Calculated properties

With PBEsol, we obtain for wurtzite GaN with Gd on 16.7% of the cation sites ((0001) film at +1% biaxial strain, one quasi-random Ga40Gd8N48 cell, lowest unconstrained path found for polarization reversal in 48 formula units) (remark: not checked against measurements) an energy barrier to polarisation reversal, ΔEb of 81.5 meV per formula unit. With PBEsol, we obtain for ZrO₂:Cr (Pca2₁, 12.5% cation-site substitution, 3.12% of O sites vacant for charge balance) (zero external stress, single Zr₂₈Cr₄O₆₂ SQS cell, concerted ferroelectric switching by O migration across the cation layers via Pbcm) (remark: not checked against measurements; includes an atom's hop to another site) an energy barrier to polarisation reversal, ΔEb of 142.7 meV per formula unit, an energy offset of the reversed-polarization state from the starting state, without dopant migration of 19.8 meV per formula unit and a Ps = ΔP/2 along the c axis of 74.9 μC/cm².